* low-density non-crystalline InGaZnO4 (mass density 5.24 g/cm³), Zn atom (bonded to 4 O at 1.89 to 2.18 Å), defect-free, quenched sample 3: HSE06 on r²SCAN geometries (remark: such values missed their lab check; a learned potential made the glass) ⁶⁷Zn quadrupolar coupling constant C_Q 29.1 MHz
* amorphous In-Ga-Zn oxide (In:Ga:Zn = 3:1:2), Zn atom (bonded to 3 O; to 4 O without the defect; 1.84 Å from the defect) at an O vacancy (charge 0; the missing O was bonded to 1 In, 1 Ga and 2 Zn; nearest metals In at 1.4 Å, Zn at 1.8 Å, Zn at 2.6 Å, Ga at 3.0 Å and Ga at 3.6 Å): r2SCAN (remark: such values missed their lab check; a learned potential made the glass) ⁶⁷Zn quadrupolar coupling constant C_Q 9.6 MHz, electric field gradient asymmetry parameter 0.79
* amorphous In-Zn-O with In:Zn = 1:1, Zn atom (bonded to 5 O; 3.73 Å from the defect) at an O vacancy (charge +2; the missing O was bonded to 3 In and 1 Zn; nearest metals Zn at 2.1 Å, In at 2.4 Å, In at 2.6 Å, In at 2.7 Å and Zn at 2.8 Å): r2SCAN (remark: such values missed their lab check; a learned potential made the glass) ⁶⁷Zn quadrupolar coupling constant C_Q 20.2 MHz, electric field gradient asymmetry parameter 0.30
* amorphous In-Ga-Zn-O (In:Ga:Zn = 2:1:2), Zn atom (bonded to 4 O; 3.16 Å from the defect) at interstitial H (charge -1; as H on metal; nearest metals Zn at 1.6 Å, In at 2.1 Å, Zn at 2.5 Å, Ga at 2.5 Å and Zn at 3.2 Å): r2SCAN (remark: such values missed their lab check; a learned potential made the glass; usually not the lowest form at this charge; includes a lasting rearrangement of the glass) ⁶⁷Zn quadrupolar coupling constant C_Q 13.6 MHz, electric field gradient asymmetry parameter 0.47
* amorphous In-Ga-Zn oxide (In:Ga:Zn = 1:1:4), Zn atom (bonded to 4 O; 3.90 Å from the defect) at an O vacancy holding one H (charge +1; as H on metal; the missing O was bonded to 4 Zn; nearest metals Zn at 1.9 Å, Zn at 2.1 Å, Zn at 2.4 Å, Zn at 2.8 Å and Zn at 2.9 Å): LAK on r²SCAN geometries (remark: such values missed their lab check; a learned potential made the glass) ⁶⁷Zn quadrupolar coupling constant C_Q 11.2 MHz
* amorphous In-Ga-Zn oxide (In:Ga:Zn = 4:2:3), Zn atom (bonded to 4 O; 3.89 Å from the defect) at an O vacancy holding two H (charge 0; as two H on metals; the missing O was bonded to 3 In; nearest metals In at 1.9 Å, In at 2.2 Å, In at 2.3 Å, Zn at 2.9 Å and Zn at 3.2 Å): HSE06 on r²SCAN geometries (remark: such values missed their lab check; a learned potential made the glass) ⁶⁷Zn quadrupolar coupling constant C_Q 15.8 MHz
* amorphous In-Ga-Zn-O (In:Ga:Zn = 5:1:6), Zn atom (neighbours O at 1.94, 1.95, 1.97 and 2.00 Å; nearest metal Zn at 2.85 Å; 3.74 Å from the defect) at interstitial H (charge +1; as a hydroxyl; nearest metals Zn at 2.5 Å, Zn at 2.6 Å, In at 2.7 Å, In at 3.0 Å and Zn at 3.3 Å): LAK on r²SCAN geometries (remark: such values missed their lab check; a learned potential made the glass) ⁶⁷Zn quadrupolar coupling constant C_Q 17.0 MHz, electric field gradient asymmetry parameter 0.37
* amorphous In-Ga-Zn-O (In:Ga:Zn = 1:3:6), Zn atom (bonded to 4 O; 3.74 Å from the defect) at an O vacancy holding one H (charge +1; as H on metal; the missing O was bonded to 1 Ga and 2 Zn; nearest metals Ga at 1.8 Å, Zn at 1.9 Å, Zn at 2.3 Å, Zn at 2.6 Å and Ga at 3.3 Å): r2SCAN (remark: such values missed their lab check; a learned potential made the glass) ⁶⁷Zn quadrupolar coupling constant C_Q 37.8 MHz, electric field gradient asymmetry parameter 0.55
* amorphous In-Zn-O with In:Zn = 1:3, Zn atom (bonded to 5 O at 1.91 to 2.40 Å), defect-free, quenched sample 4: r2SCAN (remark: such values missed their lab check; a learned potential made the glass) ⁶⁷Zn quadrupolar coupling constant C_Q -23.6 MHz, electric field gradient asymmetry parameter 0.52
* amorphous In-Zn-O with In:Zn = 1:5, Zn atom (bonded to 5 O; to 4 O without the defect; 3.49 Å from the defect) at an O vacancy holding two H (charge +2; as one H on metal and a hydroxyl; the missing O was bonded to 3 In; nearest metals In at 2.1 Å, In at 2.2 Å, In at 2.9 Å, Zn at 3.5 Å and In at 3.6 Å): HSE06 on r²SCAN geometries (remark: such values missed their lab check; a learned potential made the glass) ⁶⁷Zn quadrupolar coupling constant C_Q 27.8 MHz
* amorphous Ga-Zn-O with Ga:Zn = 1:1, Zn atom (bonded to 4 O; 3.13 Å from the defect) at interstitial H (charge -1; as H on metal; nearest metals Ga at 1.6 Å, Ga at 2.2 Å, Ga at 3.0 Å, Zn at 3.1 Å and Zn at 3.3 Å): r2SCAN (remark: such values missed their lab check; a learned potential made the glass; usually not the lowest form at this charge) ⁶⁷Zn quadrupolar coupling constant C_Q -12.3 MHz, electric field gradient asymmetry parameter 0.51
* amorphous In-Ga-Zn-O (In:Ga:Zn = 2:1:1), Zn atom (bonded to 3 O; to 4 O without the defect; 2.35 Å from the defect) at an O vacancy holding one H (charge -1; as H on metal; the missing O was bonded to 2 In and 2 Zn; nearest metals Zn at 1.5 Å, In at 2.1 Å, In at 2.2 Å, Zn at 2.4 Å and In at 3.4 Å): HSE06 on r²SCAN geometries (remark: such values missed their lab check; a learned potential made the glass; it may ionize in a larger cell; metals trap two of the electrons, and in HSE06 such forms are almost never as stable as charge +1) ⁶⁷Zn quadrupolar coupling constant C_Q 54.7 MHz
* amorphous In-Ga-Zn-O (In:Ga:Zn = 1:3:2), Zn atom (bonded to 4 O at 1.85 to 2.20 Å), defect-free, quenched sample 7: LAK on r²SCAN geometries (remark: such values missed their lab check; a learned potential made the glass) ⁶⁷Zn quadrupolar coupling constant C_Q 30.4 MHz
* amorphous In-Ga-Zn-O (In:Ga:Zn = 1:1:2), Zn atom (bonded to 4 O; 3.29 Å from the defect) at an O vacancy holding two H (charge 0; as two H on metals; the missing O was bonded to 2 In and 2 Zn; nearest metals Zn at 2.1 Å, Zn at 2.2 Å, In at 2.2 Å, In at 2.5 Å and Zn at 3.5 Å): HSE06 on r²SCAN geometries (remark: such values missed their lab check; a learned potential made the glass; the sign means little, as η is near 1) ⁶⁷Zn quadrupolar coupling constant C_Q -32.8 MHz
* amorphous In-Zn-O with In:Zn = 1:2, Zn atom (bonded to 4 O at 1.90 to 1.99 Å), defect-free, quenched sample 1: LAK on r²SCAN geometries (remark: such values missed their lab check; a learned potential made the glass) ⁶⁷Zn quadrupolar coupling constant C_Q -18.4 MHz